crystal  symmetry  case  method  result
TiWCu  P4/nmm  -  r²SCAN+D3(BJ)  volume per atom 14.3 A^3/atom
YSc$_{3}$In$_{2}$N$_{6}$  C2  neutral missing scandium atom (site 2 of 3), cell size N$_{atoms}$ = 36  DD-RSH-CAM  calculated electronic gap between occupied and empty levels 0.000 eV; total spin moment m$_{s}$ of the cell 3 μB; maximum local spin moment 0.568 μB
Ti4CO5  P-1  -  GFN1-xTB (tight binding)  density of states within about 0.4 eV of the Fermi energy 1.385 states/eV per atom
Sc$_{4}$RhPdGa$_{2}$  R$\bar{3}$m  niobium replacing scandium (next to 4 Ga, 3 Pd and 1 Rh), substituted fraction x = 1/16  r²SCAN+SOC  density of states within about 0.4 eV of the Fermi energy 0.564 states/eV per atom
In$_{4}$Ga$_{2}$Sb$_{5}$P  C2  -  HSE06 hybrid DFT  volume per atom 25.4 A^3/atom
CdHg3Zn3Te7  R3m  neutral Hg-on-Zn antisite (site 3 of 3), 42-atom cell, from the pure elements  r2SCAN meta-GGA  defect formation enthalpy ΔH$_{f}$ 0.64 eV
ordered Zr$_{0.5}$Ti$_{0.5}$Se$_{2}$  P2/m  nitrogen replacing selenium (next to 2 Ti and 1 Zr), substituted fraction x = 1/16  HSE06+D3(BJ)  density of states within about 0.4 eV of the Fermi energy 0.162 states/eV per atom
ordered Mg$_{0.5}$Zn$_{0.5}$Sc  P4mm  (110) slab, 4.4 Å thick film  HSEsol  calculated electronic band gap 0.00 eV